Calculated properties

[r²SCAN+rVV10//rev-vdW-DF2] atomic boron overlayer on the ruthenium (10-11) surface, periodic surface cell of 0.93 square nanometres: E_form per adsorbate (mean, 1.1 nm⁻², reference states BH3(g), H2(g)) = -2.43 eV, E_form per adsorbate (mean, 4.3 nm⁻², reference states BH3(g), H2(g)) = -2.22 eV, E_form per adsorbate (mean, 7.6 nm⁻², reference states BH3(g), H2(g)) = -1.98 eV, E_form per adsorbate (mean, 11.9 nm⁻², reference states BH3(g), H2(g)) = -1.72 eV, E_form per adsorbate (mean, 15.1 nm⁻², reference states BH3(g), H2(g)) = -1.60 eV, E_form per adsorbate (mean, 17.3 nm⁻², reference states BH3(g), H2(g)) = -1.56 eV
[RPBE//rev-vdW-DF2] Si-terminated hexagonal MoSi2(10-11) covered with atomic oxygen, periodic surface cell of 1.07 square nanometres (remark: not checked against measurements): integral formation energy per adsorbate at 0.9 nm⁻², referred to gaseous O2 = -3.06 eV
[RPBE//rev-vdW-DF2] an adlayer of atomic Ti on Si/Ti-terminated C54-TiSi2(131) (axes a < b < c), 1.11 nm² cell (remark: not checked against measurements): average formation energy per adsorbate at a coverage of 0.9 nm⁻², relative to bulk Ti = 0.27 eV
[rev-vdW-DF2] N(CH3)2 overlayer on Mo(110), periodic surface cell of 1.12 square nanometres (remark: a forced packing, past saturation): average formation energy per adsorbate at a coverage of 6.2 nm⁻², relative to gas-phase CH4, NH3 and H2 = 1.40 eV